1. reaction Rh(EtCp)(cod)(g) + 67/2 N2O(g) → Rh(s) + 15 CO2(g) + 7 H2(g) + 67/2 N2(g) + 7/2 H2O(g), cod: 1,5-cyclooctadiene: optB88-vdW//rev-vdW-DF2 (remark: this method missed its lab check, putting depositions too far uphill) electronic reaction energy ΔEr -78.94 eV, ΔG at 200 °C with each gas at 1 bar -98.68 eV, ΔG at 300 °C with each gas at 1 bar -102.21 eV, ΔG at 400 °C with each gas at 1 bar -105.82 eV
2. reaction Ir(EtCp)(cod)(g) + AlH3(N(CH3)3)(g) → IrAl(s) + cyclo[C(CHCH3)CHCHCHCH](g) + 5 C2H4(g) + HCN(g) + 2 H2(g), cod: 1,5-cyclooctadiene: optB88-vdW//rev-vdW-DF2 (remark: this method missed its lab check, putting depositions too far uphill) electronic reaction energy ΔEr 3.23 eV, ΔG at 200 °C with each gas at 1 bar -2.89 eV, ΔG at 300 °C with each gas at 1 bar -4.03 eV, ΔG at 400 °C with each gas at 1 bar -5.16 eV